[PW91] orthorhombic Mg-Hg-Cu compound MgHgCu (Imma): DOS within ~0.2 eV of EF = 0.313 states/eV per atom
[PBE+D3(BJ)] PtSSe (C2/m), -1.5% uniaxial strain along [001] (remark: doubtful): DOS within ~0.2 eV of EF = 0.130 states/eV per atom
[DFT (PBE)] orthorhombic Au-Cd compound AuCd (Pnma): DOS within ~0.2 eV of EF = 0.272 states/eV per atom
[rev-vdW-DF2] orthorhombic As3 Co2 Ni2 Sb1 (Pmm2), at a pressure of 20 GPa: DOS within ~0.2 eV of EF = 0.526 states/eV per atom
[DFT-LDA] CoNiZnSn (P4mm), +2.4% biaxial strain in the (001) plane: DOS within ~0.2 eV of EF = 0.713 states/eV per atom, spin polarisation of the electronic states near the Fermi level = -3.67 %, maximum local spin moment = 0.388 μ_B
[DFT (PBE)] trigonal PdNi3Si2 (palladium nickel silicide) (P-3m1): DOS within ~0.2 eV of EF = 0.558 states/eV per atom
[r2SCAN meta-GGA] tetragonal C3 Ge1 Pb4 (P-4m2), at a pressure of 4 GPa (remark: doubtful): DOS within ~0.2 eV of EF = 0.172 states/eV per atom
[SCAN] cubic C1 Ge3 Si4 (P-43m), [111] axis strained uniaxially by +1%: DOS within ~0.2 eV of EF = 0.041 states/eV per atom
[r2SCAN+rVV10] Bi2Te3-type In2Te3 (R-3m): DOS within ~0.2 eV of EF = 0.224 states/eV per atom
[AM05] rock salt ScN (Fm-3m): DOS within ~0.2 eV of EF = 0.030 states/eV per atom
[revTPSS] orthorhombic Ge1 Si1 Ti1 W1 (Pmm2): DOS within ~0.2 eV of EF = 0.417 states/eV per atom
[DFT (PBEsol)] Ag4Cu3Al (Pmm2): DOS within ~0.2 eV of EF = 0.291 states/eV per atom